Task: estimate the r²SCAN+rVV10 result for MeOH adsorbed on α-cristobalite SiO2(101) with 4.9 NH2 per nm² (adsorbed without dissociation, 0.61/nm²) (remark: the surface is metastable, as it has a lower form).
Answer: shortest H···N hydrogen-bond distance (adsorbate O-H donor) 1.94 Å, largest O-H bond length change upon adsorption 0.018 Å, largest C-H bond length change upon adsorption 0.004 Å and largest C-O bond length change upon adsorption -0.002 Å